With HSE06, we obtain for a neutral missing phosphorus atom (site 1 of 3) in triclinic Al₃Ga₂N₂P₃ [P1] (30-atom simulation cell) a calculated widest gap near the Fermi level of 0.313 eV, a calculated gap between filled and empty levels of 0.313 eV, a net spin moment of the cell of 1 μB and a largest spin moment on one atom of 0.126 μB.
With r²SCAN+rVV10, we obtain for tetragonal Sc₃BC₃(110) [P4/mmm] (11.7 Å thick layer) a density of states within about 0.2 eV of the Fermi level of 0.190 states/eV per atom.
With r²SCAN, we obtain for gallium substituting for tantalum in cubic tantalum(IV) carbide (1 out of 27) a substitution energy of 3.64 eV.
Calculations on a neutral I vacancy (next to 1 Cs, 3 In and 2 K) in CsKIn2I4 [P2/m] (32-atom cell, from the pure elements) with GGA-PBEsol yield a defect formation energy of 2.97 eV.
Calculations on neutral aluminum on the ruthenium site (next to 6 Al and 3 U) in hexagonal AlRuU [P-62m] (27-atom simulation cell) with GGA-PBEsol yield a mean outward shift of the defect site's first shell of neighbours of 0.068 Å and a largest shift of a host atom of 0.107 Å.
With GGA-PBEsol, we obtain for neutral indium on the strontium site in tetragonal In₃Mg₅Sr₂ [P-4m2] (30-atom simulation cell, with respect to the elemental phases) a defect formation energy of 1.50 eV.
Calculations on hydrogen substituting for carbon (site 1 of 2) in monoclinic NbHf₄C₂N₃ [Cm] (1 out of 6) with r²SCAN yield a substitution energy of 1.87 eV.
With mBEEF, we obtain for a neutral missing oxygen atom (3-fold site) in orthorhombic AgNaN₂O₄ [Fdd2] (32-atom simulation cell, with respect to the elemental phases) (remark: doubtful: it includes the strain energy of another functional's geometry) a defect formation energy of 2.34 eV.